Calculated properties

At the DFT-HSE06 level, an O vacancy with added 2 H near the interface of orthorhombic Hf0.5Zr0.5O2(100) on amorphous SiO2 (1.8 Å into the orthorhombic Hf0.5Zr0.5O2 from interface 1) (remark: one site in one model; the defect moves or rebonds away from this site; the passivant doesn't stay bonded at the defect; not checked against measurements) shows a binding energy (positive if bound) relative to 2 free H atoms (Fermi level at the VBM of orthorhombic Hf0.5Zr0.5O2) of 10.27 eV and a binding energy (positive if bound) relative to 2 free H atoms (Fermi level at mid-gap of orthorhombic Hf0.5Zr0.5O2) of 4.70 eV.